Adsorbed atomic O on the (110) surface of W [Im-3m, cubic] (unreconstructed vicinal (5 4 -1) surface, steps along [1-11], terrace width 11.6 Å, one O per 8.2 Å of step length, O at a step site, bound to 2 step-edge and 1 terrace W atoms) was studied in PBEsol (remark: not checked against measurements; on a coarse k-mesh; may be a saddle), where its relative energy (lowest-energy step site set to zero) equals 0.26 eV.